DFT results

[DD-PBE0 on HSE06 geometries] aluminum nitride, nitrogen vacancy adjacent to carbon substituting for nitrogen, charge +3, spin 1/2, about Cs symmetry, nucleus: Al with 4 N at 1.88 to 1.92 Å, 4.82 Å from the atom with the most spin, mean of 2 alike (remark: the isotropic part lacks core polarization): a_iso(²⁷Al) = 5.17 MHz, ²⁷Al anisotropic hyperfine constant b (A∥ = a + 2b) = 1.62 MHz
[DD-PBE0 on HSE06 geometries] corundum (alumina), aluminum vacancy adjacent to silicon substituting for aluminum, charge +1, spin 3/2, about C3 symmetry, nucleus: Al with 6 O at 1.85 to 1.96 Å, 4.0 Å from the atom with the most spin, mean of 3 alike (remark: the ground state is unsure; the isotropic part lacks core polarization): a_iso(²⁷Al) = 1.62 MHz, ²⁷Al anisotropic hyperfine constant b (A∥ = a + 2b) = 0.62 MHz